| crystal | case | method | remark | result |
|---|---|---|---|---|
| monoclinic HfO₂ | N in an interstitial position (Nᵢ), in its lowest form at each charge | HSE06 | the supercell may bias an open shell's anisotropy; not checked against measurements | slope of the formation energy with tensile biaxial strain in the (001) plane (charge +2, Fermi level at the valence band top) -103 meV/%; slope of the formation energy with tensile strain under uniaxial stress along [100] (charge +2, Fermi level at the valence band top) 7 meV/% |
| gas-phase dissociative ionization e⁻ + Ir(C5Me5)(C2H4)2 → Ir(C5Me5)(C2H4) + C2H4⁺ + 2 e⁻ | - | PBE0-D3(BJ)//ωB97X-D3(BJ) | not checked against measurements | thermochemical threshold energy at 0 K 12.36 eV |
| shorted MIM structure with TiN(001) plates and a (001)-oriented P4mm PbTiO₃ insulator | 17 cation planes thick, ending in PbO, rock-salt TiN strained to fit the film, abrupt single-domain model | LDA on r2SCAN+rVV10 geometries | not checked against measurements; the electrode is strained by up to 8.1%; carriers spilled into the film in r2SCAN+rVV10, so barriers and fields reflect a pinned band edge, not the interface | out-of-plane electric field in the film (negative if it opposes the polarization) 0.1 MV/cm |
| dimer-reconstructed Si(100)-(2×1) surface with each dimer atom capped by one H | etch step (*Si)SiF3 + HF(g) + HF(g) → *SiH + HF(g) + SiF4(g) (HF breaking the last Si-Si back bond, with a second HF as the proton's relay; once the site has reacted with 2 HF), 1.18 nm² cell | ωB97M-V//r2SCAN+rVV10 | r2SCAN+rVV10 missed its lab check on barriers | activation barrier (from the adsorbed state) 1.78 eV; transition-state energy (relative to the separated reactants) 1.12 eV; reverse barrier (from an intermediate) 3.08 eV |